Task: estimate the r2SCAN+U+rVV10 result for Br6 Hg1 Ni2 (P$\bar{3}$1m).
Answer: electron density-of-states effective mass 19 m_0, effective density of states at the conduction band edge at room temperature 2.2e+21 cm⁻³, separation between the lowest conduction band and the next one of the same spin 0.00 eV, hole effective mass 1.5 m_0, hole DOS effective mass 6.0 m_0 and N$_{V}$ (300 K) 3.7e+20 cm⁻³

Task: estimate the r²SCAN result for Cr8 Cu1 Fe3 S16 (P$\bar{4}$m2).
Answer: enthalpy of formation -0.94 eV atom⁻¹

Task: estimate the r²SCAN result for CrTi4S8 (C2/m).
Answer: stiffness matrix element C$_{44}$ 62.1 GPa, stiffness matrix element C$_{55}$ 41.4 GPa, stiffness matrix element C$_{66}$ 42.6 GPa, stiffness matrix element C$_{15}$ -0.4 GPa, stiffness matrix element C$_{25}$ -8.2 GPa and stiffness matrix element C$_{35}$ 5.1 GPa

Task: estimate the r2SCAN+U result for Cl8 Ge2 Pu1 Rb1 (P$\bar{1}$).
Answer: average Bader volume of Rb 28.8 Å^3, average Bader volume of Pu 20.9 Å^3, average Bader volume of Ge 21.3 Å^3 and average Bader volume of Cl 33.9 Å^3

Task: estimate the r²SCAN result for Co1 La1 Si1 (P2$_{1}$/c).
Answer: magnetic moment per atom 0.00 μ_B/atom

Q: What does r2SCAN+rVV10 give for Cr1 Cu2 S4 (P$\bar{4}$2m)?
A: The computed E$_{g}$^dir is 0.55 eV.

Q: What does r²SCAN give for Au1 F4 Sr1 (I4/mcm)?
A: The n(Au 5d) per atom summed over filled states is 9.1, the VBM-referenced center of mass of the occupied Au 5d partial DOS is -2.58 eV, the n(F 2p) per atom summed over filled states is 5.7 and the VBM-referenced center of mass of the occupied F 2p partial DOS is -4.00 eV.

Q: What does r²SCAN give for Ag1 Cu3 (C2/m) (remark: metallic, and in good metals electrons carry most of the heat)?
A: The K/G is 3.65, the longitudinal sound velocity is 4.46 km/s, the v$_{t}$ is 2.00 km/s, the average sound velocity is 2.25 km/s, the Debye temperature is 286 K and the minimum lattice thermal conductivity κ$_{min}$ is 0.85 W/m-K.